Calculated properties

P6_3mc ZnO with a substitutional Br_O concentration of 5.9×10²⁰ cm⁻³ (1.39% of O sites) (periodic dopants in the neutral charge state, lattice vectors of the r2SCAN-relaxed undoped host, spin-orbit effects omitted) was studied in TASK on r2SCAN geometries (remark: not checked against measurements), where its change in energy with doping of the lowest level arising from valence band edge splitting equals -0.246 eV, its weight of the lowest split VBM level in the spectral function equals 8 %, its change in energy with doping of the next-to-lowest level arising from valence band edge splitting equals 0.022 eV and its Bloch spectral weight of the second level of the split VBM in order of increasing energy equals 87 %. Within LAK on r2SCAN geometries, 3C-SiC:Mg (F-43m, [Mg] = 1.5×10²¹ cm⁻³, 3.12% of C sites) (neutral dopant in a 3m configuration, repeated periodically, cell clamped at the dopant-free r2SCAN lattice, SO coupling ignored) (remark: not checked against measurements; another form is close in energy, and other methods may prefer it) is found to have a change in energy with doping of the lowest level arising from valence band edge splitting of -0.172 eV, a weight of the lowest split VBM level in the spectral function of 78 %, a change in energy with doping of the next-to-lowest level arising from valence band edge splitting of 1.574 eV and a Bloch spectral weight of the second level of the split VBM in order of increasing energy of 10 %.